{"formula": "CdAl2Te4", "sg": "I-42m", "case": "carriers: holes", "xc": "HSE06 with spin-orbit coupling where it matters, averaged at 300 K, over all directions", "HSE06 mean hole effective mass m_h* [m₀]": 0.53}
{"formula": "BaMn3O6", "sg": "C2/m", "xc": "DFT (r2SCAN)", "atomic volume [Å³ per atom]": 11.5}
{"formula": "Ti2GeSi3", "sg": "Pmmn", "case": "interstitial O", "xc": "DFT (r2SCAN)", "binding energy of an extra oxygen atom to the host lattice [eV]": 1.05, "excess volume of the cell with one added O atom over the pristine cell [Å³]": 12.9, "change in total cell magnetisation on addition of one oxygen atom [μB]": 0.00}
{"formula": "Ba1 Br2 Ca1 H4 Sr1 (104)", "sg": "P4/nmm", "xc": "DFT (r2SCAN)", "γ_surf [J/m^2]": 0.37}
{"formula": "K1 N1 O1 Si1 (101)", "sg": "P2_12_12_1", "xc": "DFT (r2SCAN)", "γ_surf [J/m^2]": 0.97}
{"formula": "Ti9C2O4", "sg": "P-3c1", "xc": "DFT (r2SCAN)", "compression modulus [GPa]": 213}
{"formula": "sodium cobalt titanium oxide NaCoTiO4", "sg": "Pmmn", "xc": "DFT (r2SCAN)", "shear modulus G [GPa]": 49, "Young's modulus [GPa]": 125}
{"formula": "potassium tungsten oxide K2WO4", "sg": "C2/m", "case": "(11-1)-oriented surface", "xc": "DFT (r2SCAN)", "γ_surf [J/m^2]": 0.28}